- clean AlN(10$\bar{1}$0) slab, surface N atom (bonded to 3 Al, and to Mo of the adsorbate; 0.1 Å above the adsorbate-free surface's top heavy atom) beside reacted MoO2Cl2 (split into ClMoO2 (on Al and N) and Cl (on Al)), adsorbed at an areal density of 1.08/nm²: r²SCAN on r²SCAN+rVV10 geometries (remark: other products may be lower) ground-state q$_{Bader}$(N) -2.13 e, Bader charge of N with the core hole (hole charge included) -1.66 e
- β-Si3N4 [P63/m], vacancy of N next to a vacancy of Si, charge -1, on the N site with 3 Si at 1.73 Å and the N site with 3 Si at 1.73 to 1.74 Å: r2SCAN (remark: the vacancy's electrons may be shared out unevenly) atoms-in-molecules (AIM) charge of one nitrogen atom 4.3 Å from the defect's center -2.31 e, atoms-in-molecules (AIM) charge of one nitrogen atom 5.0 Å from the defect's center -2.32 e, atoms-in-molecules (AIM) charge of one nitrogen atom 5.2 Å from the defect's center -2.32 e
- hydroxylated α-cristobalite SiO$_{2}$(101) (single silanols, 4.9 OH/nm²), N atom (in C6H19HfN4; bonded to 2 C and Hf; one of 2 alike) of the adsorbed product of the step O-Hf(NEtMe)3* + N2H4 → O-Hf(NEtMe)2(NHNH2)* + HNEtMe (earlier: Hf(NEtMe)4 binds at O-H and loses NEtMe as HNEtMe), adsorbed at an areal density of 0.61/nm²: r²SCAN on r²SCAN+rVV10 geometries (remark: the product may have lower forms) ground-state q$_{Bader}$(N) -1.30 e, Bader charge of N with the core hole (hole charge included) -1.20 e, ΔN$_{Bader}$ of the adsorbate (core-hole state minus ground state, overestimates charge transfer) 0.12
- monoclinic zirconium oxide, vacancy-N pair ($\mathrm{V_{O}}$–$\mathrm{N_{O}}$), charge +1, on the O site with 3 Zr at 2.05 to 2.16 Å and the O site with 4 Zr at 2.15 to 2.27 Å, atom: N with 4 Zr at 2.08 to 2.30 Å and 1 O at 2.67 Å, part of the defect: r2SCAN N Bader charge q (ground state) -1.73 e
- an extra N atom in amorphous Ta2N, in one cell, at the highest saddle of the easiest endless path, with nearby atoms Ta 1.98, Ta 2.01, Ta 2.01, Ta 2.02 Å away: r2SCAN (remark: a learned potential made the glass) q$_{Bader}$(N) -1.61 e, partial atomic volume Ω_N (rough estimate) 10.1 Å³, maximum host-atom displacement (Ta atom) 0.26 angstrom
- GaN (gallium(III) nitride), F-Al pair ($\mathrm{F_{N}}$–$\mathrm{Al_{Ga}}$), in the q = +2 charge state: r2SCAN q$_{Bader}$(N) averaged over 2 atoms 3.4 Å from the defect center -1.60 e, q$_{Bader}$(Ga) averaged over 2 atoms 3.7 Å from the defect center 1.62 e, q$_{Bader}$(Ga) averaged over 2 atoms 3.9 Å from the defect center 1.62 e, atoms-in-molecules (AIM) charge of one nitrogen atom 3.9 Å from the defect's center -1.60 e, q$_{Bader}$(N) averaged over 2 atoms 4.2 Å from the defect center -1.60 e
- bare Ru(0001), N atom (bonded to 2 C and Ti) of intact adsorbed Ti(NMe2)4, coverage 0.99 per nm²: r²SCAN on r²SCAN+rVV10 geometries (remark: the hole is probably overscreened in this small cell; a charge-transfer final state, so the main line may lie higher) Bader charge of N with the core hole (hole charge included) -1.18 e, ΔN$_{Bader}$ of the adsorbate (core-hole state minus ground state, overestimates charge transfer) 0.78
- aminated (001) surface of monoclinic HfO$_{2}$ with 3.8 bridging NH$_{2}$ and 3.8 bridging OH groups per nm², N atom (in C6H18HfN3; bonded to 2 C and Hf; one of 2 alike) of the adsorbed product of the step N-H* + Hf(NMe2)4 → N-Hf(NMe2)3* + HNMe2, adsorbed at an areal density of 0.95/nm²: r²SCAN on r²SCAN+rVV10 geometries (remark: the surface is metastable, as it has a lower form; the product may have lower forms) ground-state q$_{Bader}$(N) -1.27 e, Bader charge of N with the core hole (hole charge included) -1.20 e, ΔN$_{Bader}$ of the adsorbate (core-hole state minus ground state, overestimates charge transfer) 0.17, CLS_max − CLS_min for N 1s over like atoms (initial state) 0.30 eV
- bare amorphous InGaZnO4, N atom (bonded to 2 C and Hf, and to Ga of the surface) of intact adsorbed HfCp(NMe2)3, coverage 0.86 per nm²: r²SCAN on r²SCAN+rVV10 geometries (remark: one small patch, and a learned potential made the glass) ground-state q$_{Bader}$(N) -1.26 e, Bader charge of N with the core hole (hole charge included) -1.20 e, ΔN$_{Bader}$ of the adsorbate (core-hole state minus ground state, overestimates charge transfer) 0.24
- (0001) surface of 4H-SiC with every top-layer Si atom terminated by a single OH, N atom (in C5H9N2, which has no bond to the surface; bonded to 3 C; one of 2 alike) of reacted 1,3-dimethylimidazol-2-ylidene (turned into C5H9N2 (with H from the slab, with no bond to the surface)), adsorbed at an areal density of 1.02/nm²: r²SCAN on r²SCAN+rVV10 geometries (remark: an idealized termination; other products may be lower) ground-state q$_{Bader}$(N) -1.34 e, CLS_max − CLS_min for N 1s over like atoms (initial state) 0.05 eV